Formula & Symmetry & Case & Functional & Remark & Result \\
\hline
tetragonal ordered W1.5Mo1.5Al & P-4m2 & - & EAM (force field) & doubtful: it relaxed to a cell whose proportions differ from the given one's by over 8% & lowest optical phonon frequency at Γ (imaginary shown as negative) 109.0 1/cm \\
triclinic Zn2GeSiBiSb3 & P1 & - & DFT (PBEsol) & - & near-Fermi-level density of states (DOS, window half-width ≈ 0.2 eV) 0.027 states/eV per atom \\
monoclinic ScHfTi2O4 & P2/m & - & MS0 & - & atomic volume 10.6 Å3/atom \\
rhombohedral InGa5B2Sb8 & R3m & - & r2SCAN+SOC & - & theoretical electronic band gap 0.00 eV \\
orthorhombic HfNb3C2N2 & Pmmm & - & PET-MAD-S 1.6 (machine-learned potential) & - & K0 256 GPa \\
Mg2Pb3S5 & R-3m & +2% uniaxial strain along [1-100], other dimensions held & MACE-MPA-0 (machine-learned potential) & - & strain energy 2.279 meV per atom; uniaxial stress (tension positive) 1.535 GPa \\
tetragonal AgInGeS4 & I-4 & - & PET-OMat-S (machine-learned potential) & - & formation enthalpy -0.40 eV per atom \\
tetragonal ScKTe2 & P-421m & - & DFT-LDA & - & lowest optical phonon frequency at Γ (imaginary shown as negative) -80.29 1/cm \\
trigonal Cd2Zn4S3Se3 & P3m1 & +1% isotropic strain within the (10-10) plane & r2SCAN meta-GGA & - & atomic volume 23.2 Å3/atom \\
SnCd3STe3 & Pm & - & HSE06 hybrid DFT & - & formation enthalpy -0.39 eV per atom \\
Ir2CuNiAl4 & C222 & - & DFT (PBEsol) & - & K0 194 GPa \\
tetragonal In2GaAlSb4 & I-4 & - & r2SCAN meta-GGA & - & directionally averaged hole effective mass (harmonic mean) 0.086 m₀ \\
Ni2AuSn & Cmcm & - & MACE-MPA-0 (machine-learned potential) & without LO-TO splitting & top zone-centre optical mode 201 1/cm \\
monoclinic Bi3SbTe6 & Cm & - & r2SCAN+D3(BJ) & - & density 7.220 g/cm^3; mean distance to the closest neighbouring atom 3.062 Å; lattice parameter a 21.47 Å; cell length b 4.345 Å; length of lattice vector c 7.519 Å; angle between the a and c axes of the conventional cell 96.70 deg \\
cubic LiScAuGa & F-43m & - & mBJ & - & directionally averaged hole effective mass (harmonic mean) 0.415 m₀ \\
tetragonal ordered V2Si0.25Ge0.75 & P422 & - & MACE-MPA-0 (machine-learned potential) & - & c44 76.70 GPa; Hill-averaged Poisson ratio 0.325; longitudinal wave velocity of the polycrystalline aggregate 5.796 km s⁻¹; polycrystalline transverse sound velocity 2.955 km s⁻¹; θD^el 411.9 K \\